First-principles data

[DFT-PBEsol] P21/c ZrO₂ co-doped with 6.25% Gd and 6.25% Ga on the cation sublattice, charge-compensated by vacancies on 3.12% of O sites, stress-free, one quasi-random Zr28Gd2Ga2O62 cell (remark: not checked against measurements): relative energy (polar Pca2_1 phase = 0) = -32.1 meV per formula unit
[DFT-PBEsol] Lu-substituted m-phase ZrO₂ (P21/c) with a Lu cation fraction of 6.25% and a compensating O-vacancy fraction of 1.56%, stress-free, one quasi-random Zr30Lu2O63 cell (remark: not checked against measurements): relative energy (polar Pca2_1 phase = 0) = -47.1 meV per formula unit